Calculated properties

At the PBEsol on HSE06 geometries level, the titanium-oxygen pair (TiSi–OC) in 4H-SiC in P63mc, no. 186 (4H polytype, charge +1, spin 1/2, on the hexagonal site of C and the quasi-cubic site of Si, about Cs symmetry, nucleus: Si with 3 C at 1.83 to 1.86 Å and 1 O at 1.92 Å, 3.04 Å from the atom with the most spin) shows a spin-up minus spin-down electron count in the atom's Voronoi cell of 0.018 electrons.
At the HSE06 hybrid DFT level, the silicon-sulfur pair (SiHf–SO) in baddeleyite-type HfO2 (charge +1, spin 1/2, on the O site with 4 Hf at a mean 2.20 Å, about C1 symmetry, nucleus: Hf with 6 O at 1.99 to 2.22 Å and 1 S at 2.57 Å, 2.57 Å from the atom with the most spin) (remark: this charge is never the stable one) shows a spin-up minus spin-down electron count in the atom's Voronoi cell of 0.018 electrons, a local p-channel spin population (PAW-sphere projection) of 0.002 electrons and a Nd↑ − Nd↓ in the atom's PAW sphere of 0.007 electrons.